Calculated properties

formula, space group, case, functional, result
Ir2 Pd1 Y3, No. 65, "Co at the Ir position, 25% Co", PBEsol+DMFT, largest persistent d-electron local moment in the paramagnet 0.841 μB; largest equal-time local magnetic moment of any d shell 1.601 μB
(110) Ag1 Mo1 Pt2 surface, No. 123, 3.9 Å film, PBEsol+DMFT, largest persistent d-electron local moment in the paramagnet 0.216 μB; largest equal-time local magnetic moment of any d shell 1.814 μB; ratio of the quasiparticle effective mass to the band mass 1.089
A15 V3Ni, -, "Sb at the Ni position, 25% Sb", PBEsol+DMFT, largest persistent d-electron local moment in the paramagnet 0.378 μB; largest equal-time local magnetic moment of any d shell 1.932 μB
NiAu2Sb6, P-31m, "neutral Au vacancy, 27-atom cell", PBEsol+DMFT, largest persistent d-electron local moment in the paramagnet 0.042 μB; largest equal-time local magnetic moment of any d shell 0.966 μB
Co3 Fe1 Si2, No. 12, -, PBEsol+DMFT, largest persistent d-electron local moment in the paramagnet 2.188 μB; largest equal-time local magnetic moment of any d shell 2.482 μB
Co2 Cr9 Ir1, No. 71, -, PBEsol+DMFT, largest persistent d-electron local moment in the paramagnet 0.756 μB; largest equal-time local magnetic moment of any d shell 2.023 μB; ratio of the quasiparticle effective mass to the band mass 1.772
(100) Ag3 Ti2 surface, No. 129, 6.7 Å film, PBEsol+DMFT, largest persistent d-electron local moment in the paramagnet 1.528 μB; largest equal-time local magnetic moment of any d shell 2.122 μB
Fe1 K2 O6 Ti1, No. 99, "neutral Fe vacancy, 40-atom cell", PBEsol+DMFT, largest persistent d-electron local moment in the paramagnet 3.217 μB; largest equal-time local magnetic moment of any d shell 3.450 μB
Ga1 Mn1 Pd2, -, "film with its surfaces parallel to the (100) planes, about 8 Å thick ({110} on the underlying tetragonal axes)", PBEsol+DMFT, largest persistent d-electron local moment in the paramagnet 4.092 μB; largest equal-time local magnetic moment of any d shell 4.151 μB
As2 Cs1 Ru2, No. 139, -, PBEsol+DMFT, largest persistent d-electron local moment in the paramagnet 0.129 μB; largest equal-time local magnetic moment of any d shell 1.499 μB; ratio of the quasiparticle effective mass to the band mass 1.184
LiFePb2O6, R3, "neutral Pb-on-Fe antisite, 40-atom cell", PBEsol+DMFT, largest persistent d-electron local moment in the paramagnet 1.287 μB; largest equal-time local magnetic moment of any d shell 1.896 μB
ZrVCu2Ga4, P4mm, -, PBEsol+DMFT, largest persistent d-electron local moment in the paramagnet 0.673 μB; largest equal-time local magnetic moment of any d shell 2.080 μB; ratio of the quasiparticle effective mass to the band mass 1.308